## HfBi<sub>2</sub>Y<sub>2</sub>CaO<sub>4</sub> (Amm2)
DFT-r2SCAN results
crystallographic density D<sub>x</sub>: 7.47 g/cm3
cohesive energy: 6.01 eV per atom
electronic density of states at the Fermi level N(E<sub>F</sub>): 0.115 per eV per atom

## IrScSb (F-43m)
r2SCAN+rVV10 results
crystallographic density D<sub>x</sub>: 9.58 g/cm3
decomposition energy (negative if stable): -68 meV/atom
cohesive energy: 5.82 eV per atom
electronic density of states at the Fermi level N(E<sub>F</sub>): 0.81 per eV per atom

## ZrSiTe (P4/nmm)
r2SCAN+rVV10 results
crystallographic density D<sub>x</sub>: 6.12 g/cm3
decomposition energy (negative if stable): -46 meV/atom
cohesive energy: 5.35 eV per atom
electronic density of states at the Fermi level N(E<sub>F</sub>): 0.21 per eV per atom
experiment: density = 6.309 g/cm³ (tetragonal, X-ray density from lattice parameters)

## In<sub>2</sub>HgSe<sub>2</sub> (P-6m2)
DFT-r2SCAN results
crystallographic density D<sub>x</sub>: 6.04 g/cm3
cohesive energy: 2.57 eV per atom

## Ba7La6Mg16Au18Te13 (P4/mmm)
DFT-PBEsol results
crystallographic density D<sub>x</sub>: 7.91 g/cm3
decomposition energy (negative if stable): 48 meV/atom
electronic density of states at the Fermi level N(E<sub>F</sub>): 0.30 per eV per atom

## Re<sub>2</sub>ThSiC (Cmcm)
DFT-r2SCAN results
crystallographic density D<sub>x</sub>: 13.20 g/cm3
cohesive energy: 7.19 eV per atom
electronic density of states at the Fermi level N(E<sub>F</sub>): 0.521 per eV per atom

## Heusler AlHfCu<sub>2</sub> (Fm-3m)
DFT-PBEsol results
crystallographic density D<sub>x</sub>: 9.56 g/cm3
decomposition energy (negative if stable): 6 meV/atom
electronic density of states at the Fermi level N(E<sub>F</sub>): 0.30 per eV per atom

## Zn<sub>3</sub>Ag<sub>2</sub>Cu (P4/mmm)
DFT-r2SCAN results
crystallographic density D<sub>x</sub>: 9.07 g/cm3
decomposition energy (negative if stable): 22 meV/atom
cohesive energy: 2.39 eV per atom
electronic density of states at the Fermi level N(E<sub>F</sub>): 0.24 per eV per atom

## PbSb<sub>2</sub>Te<sub>4</sub> (R-3m)
r2SCAN+rVV10 results
crystallographic density D<sub>x</sub>: 6.87 g/cm3
decomposition energy (negative if stable): 7 meV/atom
cohesive energy: 2.90 eV per atom

## Mg2CdZnSe4 (I-42m)
r2SCAN+rVV10 results
crystallographic density D<sub>x</sub>: 4.39 g/cm3
decomposition energy (negative if stable): 20 meV/atom
cohesive energy: 3.29 eV per atom

## HfAl4C4 (P63mc)
DFT-r2SCAN results
crystallographic density D<sub>x</sub>: 5.28 g/cm3
decomposition energy (negative if stable): 21 meV/atom
cohesive energy: 6.09 eV per atom

## TaTiMgN<sub>3</sub> (P6<sub>3</sub>mc)
DFT-r2SCAN results
crystallographic density D<sub>x</sub>: 8.18 g/cm3
decomposition energy (negative if stable): 11 meV/atom
cohesive energy: 6.33 eV per atom
electronic density of states at the Fermi level N(E<sub>F</sub>): 0.05 per eV per atom

## Mo<sub>2</sub>Ta<sub>2</sub>Ti<sub>3</sub>MgC<sub>8</sub> (R-3m)
DFT-r2SCAN results
crystallographic density D<sub>x</sub>: 8.03 g/cm3
decomposition energy (negative if stable): 79 meV/atom
cohesive energy: 7.05 eV per atom
electronic density of states at the Fermi level N(E<sub>F</sub>): 0.11 per eV per atom

## SnZnRu (Fdd2)
DFT-r2SCAN results
crystallographic density D<sub>x</sub>: 9.90 g/cm3
decomposition energy (negative if stable): 61 meV/atom
cohesive energy: 3.76 eV per atom

## BiRbO<sub>2</sub> (Pbcn)
r2SCAN+rVV10 results
crystallographic density D<sub>x</sub>: 6.67 g/cm3
decomposition energy (negative if stable): 59 meV/atom
cohesive energy: 3.72 eV per atom

## Be<sub>4</sub>Ba<sub>3</sub>Si<sub>4</sub>B<sub>4</sub>O<sub>21</sub> (Pmn2<sub>1</sub>)
DFT-r2SCAN results
crystallographic density D<sub>x</sub>: 4.21 g/cm3
cohesive energy: 6.48 eV per atom

## ordered AlSb<sub>0.25</sub>As<sub>0.75</sub> (Pmn2<sub>1</sub>)
r2SCAN+rVV10 results
crystallographic density D<sub>x</sub>: 3.90 g/cm3
decomposition energy (negative if stable): 23 meV/atom
cohesive energy: 3.86 eV per atom

## SnZrO<sub>4</sub> (Pmn2<sub>1</sub>)
DFT-r2SCAN results
crystallographic density D<sub>x</sub>: 6.07 g/cm3
cohesive energy: 6.16 eV per atom

## AlSc<sub>6</sub>B<sub>10</sub>S<sub>2</sub> (P-6m2)
DFT-r2SCAN results
crystallographic density D<sub>x</sub>: 3.65 g/cm3
decomposition energy (negative if stable): 124 meV/atom
cohesive energy: 5.98 eV per atom
electronic density of states at the Fermi level N(E<sub>F</sub>): 0.28 per eV per atom

## delafossite AgAlO2 (R-3m)
r2SCAN+rVV10 results
crystallographic density D<sub>x</sub>: 6.36 g/cm3
decomposition energy (negative if stable): -60 meV/atom
cohesive energy: 5.37 eV per atom

## Al<sub>6</sub>Sr<sub>6</sub>LiSbO<sub>18</sub> (R-3)
DFT-r2SCAN results
crystallographic density D<sub>x</sub>: 4.14 g/cm3
decomposition energy (negative if stable): 48 meV/atom
cohesive energy: 5.77 eV per atom

## BaSrOs2Ir2B4 (P-4m2)
DFT-r2SCAN results
crystallographic density D<sub>x</sub>: 9.80 g/cm3
cohesive energy: 6.37 eV per atom
electronic density of states at the Fermi level N(E<sub>F</sub>): 0.46 per eV per atom

## Al<sub>2</sub>Ta<sub>3</sub>C (P4<sub>1</sub>32)
DFT-r2SCAN results
crystallographic density D<sub>x</sub>: 11.50 g/cm3
decomposition energy (negative if stable): -3 meV/atom
cohesive energy: 6.97 eV per atom
electronic density of states at the Fermi level N(E<sub>F</sub>): 0.28 per eV per atom

## Al<sub>5</sub>Sc<sub>2</sub>Si (P4/mmm)
r2SCAN+rVV10 results
crystallographic density D<sub>x</sub>: 3.17 g/cm3
decomposition energy (negative if stable): 52 meV/atom
cohesive energy: 4.43 eV per atom
electronic density of states at the Fermi level N(E<sub>F</sub>): 0.37 per eV per atom

## Ag<sub>6</sub>SiO<sub>8</sub>S (I4<sub>1</sub>/amd)
r2SCAN+rVV10 results
crystallographic density D<sub>x</sub>: 6.52 g/cm3
decomposition energy (negative if stable): -14 meV/atom
cohesive energy: 4.21 eV per atom

## SnBi<sub>2</sub>PbBa<sub>4</sub>O<sub>12</sub> (R3)
DFT-r2SCAN results
crystallographic density D<sub>x</sub>: 7.82 g/cm3
decomposition energy (negative if stable): 12 meV/atom
cohesive energy: 4.73 eV per atom
electronic density of states at the Fermi level N(E<sub>F</sub>): 0.08 per eV per atom

## LiBa2UO4N (P4/mmm)
DFT-r2SCAN results
crystallographic density D<sub>x</sub>: 6.74 g/cm3
cohesive energy: 5.71 eV per atom

## Be3Hf2O7 (P-421m)
DFT-r2SCAN results
crystallographic density D<sub>x</sub>: 7.58 g/cm3
decomposition energy (negative if stable): 128 meV/atom
cohesive energy: 6.93 eV per atom

## ScSiS (P3m1)
DFT-PBEsol results
crystallographic density D<sub>x</sub>: 3.22 g/cm3
decomposition energy (negative if stable): 71 meV/atom
electronic density of states at the Fermi level N(E<sub>F</sub>): 0.33 per eV per atom

## Rh<sub>4</sub>Ru<sub>7</sub>Li (P-6m2)
DFT-PBEsol results
crystallographic density D<sub>x</sub>: 11.64 g/cm3
decomposition energy (negative if stable): 29 meV/atom
electronic density of states at the Fermi level N(E<sub>F</sub>): 0.85 per eV per atom

## Lu3BS6 (Cmc21)
r2SCAN+D3 results
crystallographic density D<sub>x</sub>: 6.04 g/cm3
decomposition energy (negative if stable): 50 meV/atom

## BeMgTeS (R3m)
r2SCAN+rVV10 results
crystallographic density D<sub>x</sub>: 3.53 g/cm3
decomposition energy (negative if stable): 80 meV/atom
cohesive energy: 3.87 eV per atom